Within r²SCAN, the a-SiO2/a-HfO2 heterostructure with a ternary oxide interlayer of 75 cation% V and 25 cation% Al (remark: a learned potential made the glass) is found to have a thickness gain of 3.25 angstrom and an energy difference ΔE per cation relative to the parent oxide crystal of -0.051 eV.

the a-SiO2/a-HfO2 heterostructure with a ternary oxide interlayer of 75 cation% Ba and 25 cation% Rb was studied in r²SCAN (remark: a learned potential made the glass), where its thickness gain equals 3.08 angstrom and its energy difference ΔE per cation relative to the parent oxide crystal equals -1.54 eV.

the a-SiO2/a-HfO2 heterostructure with a ternary oxide interlayer of 50 cation% Ba and 50 cation% Mg was studied in r²SCAN (remark: a learned potential made the glass), where its thickness gain equals 2.30 angstrom and its energy difference ΔE per cation relative to the parent oxide crystal equals -0.790 eV.

the a-SiO2/a-HfO2 heterostructure with a ternary oxide interlayer of 75 cation% Ti and 25 cation% Y was studied in r²SCAN (remark: a learned potential made the glass), where its thickness gain equals 2.47 angstrom and its energy difference ΔE per cation relative to the parent oxide crystal equals 0.044 eV.

the a-SiO2/a-HfO2 heterostructure with a ternary oxide interlayer of 75 cation% Dy and 25 cation% Zr was studied in r²SCAN (remark: a learned potential made the glass), where its thickness gain equals 2.55 angstrom and its energy difference ΔE per cation relative to the parent oxide crystal equals -0.005 eV.